The (120) surface plane of orthorhombic Ga16SbY7 in Amm2 was studied in DFT-r2SCAN, where its surface energy per unit area equals 0.94 J m-2. Within r²SCAN+rVV10, the (111) surface of Tl3NbS4 in Pnma is found to have a surface energy per unit area of 0.26 J m-2. Within DFT-r2SCAN, the (100) surface plane of cubic AgCa3O in Pm-3m is found to have a surface energy per unit area of 0.61 J m-2. The (301) surface plane of cubic BiK3Te3 in P213 was studied in r²SCAN+rVV10 (remark: perhaps lowered by a distortion), where its surface energy per unit area equals 0.33 J m-2. The (10-11) surface plane of hexagonal AlBeNd3S7 in P63 was studied in DFT-r2SCAN, where its surface energy per unit area equals 0.66 J m-2. Within DFT-r2SCAN, the (021) surface of BiAsO3 in Pna21 (remark: may be polar) is found to have a surface energy per unit area of 0.40 J m-2. The (010) surface plane of orthorhombic Al39Hf2Ti19 in Pmmm was studied in DFT-r2SCAN, where its surface energy per unit area equals 1.92 J m-2. The (001) surface plane of triclinic Ge4Lu7O20Tl in P1 was studied in DFT-r2SCAN, where its surface energy per unit area equals 1.24 J m-2. The (001) surface of BaBeSiO2F4 in P-1 was studied in DFT-r2SCAN, where its surface energy per unit area equals 0.04 J m-2. Within DFT-r2SCAN, the (010) surface of Ca2RuO4 in Pbca is found to have a surface energy per unit area of 1.17 J m-2. The (10-17) surface plane of rhombohedral Ca5SSe3Te in R3m was studied in r²SCAN+rVV10, where its surface energy per unit area equals 0.67 J m-2. The (331) surface plane of cubic CaIn2O4 (calcium indate) in Fd-3m was studied in DFT-r2SCAN (remark: may be polar), where its surface energy per unit area equals 1.44 J m-2.